DFT-PBEsol gives CoAgInSb (cobalt silver indium antimonide) (Pmn2₁) a DOS near EF (about ±0.2 eV) of 0.458 states/eV per atom.
PET-OMat-S (machine-learned potential) predicts that Ag₂FeCuP₂O₈ (P-4) (constrained to the Ag₂FeCuAs₂O₈ lattice) (remark: doubtful: it relaxed to a cell whose proportions differ from the given one's by over 8%) has a single-crystal elastic constant C44 of 22.19 GPa, a Poisson's ratio (Voigt–Reuss–Hill average) of 0.285, a polycrystalline longitudinal sound velocity of 4.009 km/s, a transverse acoustic velocity vT in polycrystalline form of 2.199 km/s and a Debye characteristic temperature from elastic data of 294.8 K.